## gas-phase reaction Zr(NHEt)(NMe2)3 → Zr(NMe2)3 + NHEt
PBE0-D3(BJ) results
Zr-N distance to the leaving ligand in the reactant: 2.063 Å
total Wiberg-Mayer bond order to the leaving ligand: 0.94
relaxed force constant of the bond that breaks: 265 N/m
Bader charge on the leaving ligand in the reactant: -0.62 e
electronic dissociation energy to unrelaxed fragments: 411 kJ/mol

## gas-phase reaction Zr(NH2)2(NMe2)2 → Zr(NH2)(NMe2)2 + NH2
PBE0-D3(BJ) results
Zr-N distance to the leaving ligand in the reactant: 2.062 Å
total Wiberg-Mayer bond order to the leaving ligand: 0.97
relaxed force constant of the bond that breaks: 271 N/m
Bader charge on the leaving ligand in the reactant: -0.64 e
electronic dissociation energy to unrelaxed fragments: 439 kJ/mol

## gas-phase reaction Zr(NMe2)3(Me-amd) → Zr(NMe2)2(Me-amd) + NMe2, Me-amd: N,N'-dimethylacetamidinato
PBE0-D3(BJ) results
Zr-N distance to the leaving ligand in the reactant: 2.073 Å
total Wiberg-Mayer bond order to the leaving ligand: 0.87
relaxed force constant of the bond that breaks: 251 N/m
Bader charge on the leaving ligand in the reactant: -0.61 e
electronic dissociation energy to unrelaxed fragments: 384 kJ/mol

## gas-phase reaction ZrCl4(py) → ZrCl4 + pyridine, py: pyridine
PBE0-D3(BJ) results
Zr-N distance to the leaving ligand in the reactant: 2.453 Å
total Wiberg-Mayer bond order to the leaving ligand: 0.30
relaxed force constant of the bond that breaks: 77 N/m
Bader charge on the leaving ligand in the reactant: 0.07 e
electronic dissociation energy to unrelaxed fragments: 134 kJ/mol

## the gas-phase reaction ZrCl3(NC4H8) → ZrCl3 + NC4H8, NC4H8: pyrrolidino
PBE0-D3(BJ) results
Zr-N distance to the leaving ligand in the reactant: 1.968 Å
total Wiberg-Mayer bond order to the leaving ligand: 1.16
relaxed force constant of the bond that breaks: 356 N/m
Bader charge on the leaving ligand in the reactant: -0.43 e
electronic dissociation energy to unrelaxed fragments: 404 kJ/mol

## gas-phase reaction ZrI(NMe2)3 → ZrI(NMe2)2 + NMe2
PBE0-D3(BJ) results
Zr-N distance to the leaving ligand in the reactant: 2.016 Å
total Wiberg-Mayer bond order to the leaving ligand: 1.05
relaxed force constant of the bond that breaks: 310 N/m
Bader charge on the leaving ligand in the reactant: -0.54 e
electronic dissociation energy to unrelaxed fragments: 406 kJ/mol

## gas-phase reaction Zr(NCO)(NMe2)3 → Zr(NMe2)3 + NCO
PBE0-D3(BJ) results
Zr-N distance to the leaving ligand in the reactant: 2.102 Å
total Wiberg-Mayer bond order to the leaving ligand: 0.68
relaxed force constant of the bond that breaks: 235 N/m
Bader charge on the leaving ligand in the reactant: -0.76 e
electronic dissociation energy to unrelaxed fragments: 548 kJ/mol